cadmium hydroxide fluoride (Cd(OH)F) [Pmn2<sub>1</sub>, No. 31] / HSE06+D3 / atomic volume 11.4 Å³/atom
TcCo5In2 [I4/mmm] / DFT (r2SCAN) / maximum local moment m<sub>max</sub> 2.29 Bohr magnetons / magnetic polarization J 1.01 T / absolute spin polarisation at the Fermi level 25 % / E(lowest non-FM order) − E(FM) 23 meV per magnetic atom
TaMo2 [I4/mmm] / r²SCAN+rVV10 / atomic volume 16.2 Å³/atom
TbTiSi [P4/nmm, No. 129] / DFT-PBEsol (remark: 4f moments left out) / net magnetic moment μ 0.00 μB/atom